a-InGaZnO4 obtained at a quenching rate of 270 K ps⁻¹, O atom (of a hydroxyl; neighbours Zn at 1.98 Å (which has 4 O), Zn at 2.03 Å (4 O), In at 2.31 Å (4 O); H at 1.000 Å; 1.0 Å from the defect) at interstitial H (charge -1; as a hydroxyl; nearest metals Zn at 2.5 Å, Ga at 2.6 Å, Zn at 2.6 Å, Ga at 2.8 Å and In at 2.8 Å) by HSE06 ΔSCF on r2SCAN geometries (remark: a learned potential made the glass; it may ionize in a larger cell; metals trap two of the electrons, and in HSE06 such forms are almost never as stable as charge +1; without the cell's charged background, about 0.2 eV higher per unit of positive charge) -> O 1s XPS binding energy shift vs. the mean over O atoms in the defect-free film 0.71 eV